First-principles data

FeHfZrS$_5$ (P2$_1$/m) was studied in r2SCAN+rVV10, where its mass density equals 4.93 g/cm³, its E$_{hull}$ (compound itself excluded from the hull) equals 23 meV per atom and its cohesive energy (E$_{coh}$) equals 5.58 eV per atom. Within DFT-r2SCAN, La4Fe3Ru (R-3m) is found to have a bulk modulus K of 24 GPa. Within r2SCAN+rVV10, MoMn$_7$As$_6$ (C2/m) is found to have a mass density of 6.72 g/cm³, a cohesive energy (E$_{coh}$) of 3.88 eV per atom and a density of states at the Fermi level of 0.381 per eV per atom. Ca3Ru (Cmmm) was studied in DFT-r2SCAN (remark: the magnetic order is undecided), where its net magnetization equals 0.03 Bohr magnetons per atom. Within DFT-r2SCAN, the (0001) H-phase Ti$_2$AlN surface is found to have a surface energy σ of 2.37 J m-2. TaO$_2$ (Immm) was studied in r2SCAN+rVV10, where its bulk modulus K equals 173 GPa. YSbSe4 (Pnma) was studied in r2SCAN+rVV10, where its mean atomic volume equals 27.1 Å^3/atom. Within DFT-r2SCAN, Ba$_3$NiTe$_4$ (P-6m2) is found to have an enthalpy of formation of -1.40 eV per atom.